Computed values

PBEsol predicts that rhombohedral MgSeTe4Zn4 (R3m) has a hole effective mass mh* harmonically averaged over directions of 0.235 m0.
HSE06 predicts that monoclinic Cu2GaInO4 (P2/m) has a calculated VBM–CBM gap of 1.97 eV.
r2SCAN+rVV10 gives Cu3Ge (Pm-3m) a near-Fermi-level density of states (DOS, window half-width ≈ 0.2 eV) of 0.298 states/eV per atom and a mean magnitude of the group velocity on the Fermi surface of 10.27 10⁵ m/s.
PBEsol predicts that InGa3Al2Sb6 (Cm) has an E_form of -0.10 eV/atom.
r2SCAN gives orthorhombic As2GaIn3P2 (Amm2) a V/N of 25.7 Å^3/atom.
GAM gives tetragonal Al2NbRu4Ti (P4/mmm) an E_form of -0.70 eV/atom.
HSE06 predicts that tetragonal AlCu6Zr (P4/mmm) has a near-Fermi-level density of states (DOS, window half-width ≈ 0.2 eV) of 0.379 states/eV per atom.
PBEsol gives Ni3Sn4 (C2/m) (at 10 GPa) a lowest zone-center optical phonon frequency (negative if imaginary) of 105.6 cm^-1.
mTASK gives Mg2AlTaO6 (Fm-3m) (remark: doubtful) a hole effective mass mh* harmonically averaged over directions of 1.290 m0.
PBEsol gives tetragonal P2PbZn (I-42d) (under biaxial strain of +2% in the (001) plane) an E_strain of 5.106 meV/atom and a half-trace of the in-plane stress tensor (compression negative) of 1.714 GPa.
PET-OMat-S (machine-learned potential) gives BaCaZn2Sn2 (P-3m1) an E_form of -0.52 eV/atom.
PBEsol gives monoclinic Bi3K3S2Se3Te (Cm) (remark: doubtful) a static k value of 34.0.
r2SCAN predicts that tetragonal CuMo (P4/mmm) has a V/N of 13.6 Å^3/atom.
HISS gives LiNi2Au9 (P-3m1) (remark: doubtful: the average over energy may be far from the value at the Fermi level itself, and can even change the other way) a near-Fermi-level density of states (DOS, window half-width ≈ 0.4 eV) of 0.289 states/eV per atom.
PET-OMAD-S (machine-learned potential) gives In5Ga2N3As4 (R3m) a stiffness matrix element C44 of 22.94 GPa, a polycrystalline Poisson's ratio ν (Hill average) of 0.361, a Vickers hardness HV from an empirical formula of 3.366 GPa, a longitudinal wave velocity of the polycrystalline aggregate of 4.146 km s⁻¹, a vt (polycrystal) of 1.931 km s⁻¹ and a Debye temperature ΘD from the average sound velocity of 234.9 K.
PET-OMat-S (machine-learned potential) predicts that rhombohedral CdMg2Se5Zn2 (R3m) has a lowest zone-center optical phonon frequency (negative if imaginary) of 26.29 cm^-1, an isotropic average of the lattice thermal conductivity tensor at 300 K of 5.280 W/m-K, a lattice thermal conductivity perpendicular to the c axis at 300 K of 6.221 W/m-K and an average κL at 300 K (isotopically pure) of 5.481 W/m-K.